First-principles data

Q: What does r²SCAN give for Ca2IrCu (space group P4/mmm)?
A: The 450 nm reflectance is 58 %, the 550 nm reflectance is 65 %, the 633 nm reflectance is 72 % and the 650 nm reflectance is 73 %.

Task: estimate the r²SCAN result for MnSn (space group P6/mmm).
Answer: 450 nm reflectance 49 %, 550 nm reflectance 55 %, 633 nm reflectance 55 % and 650 nm reflectance 56 %

Task: estimate the r²SCAN result for LaMg2InSn (space group I4mm).
Answer: 450 nm reflectance 51 %, 550 nm reflectance 53 %, 633 nm reflectance 53 % and 650 nm reflectance 53 %

Q: What does r²SCAN give for YIrO5 (space group C2/c)?
A: The 450 nm reflectance is 22 %, the 550 nm reflectance is 35 %, the 633 nm reflectance is 36 % and the 650 nm reflectance is 37 %.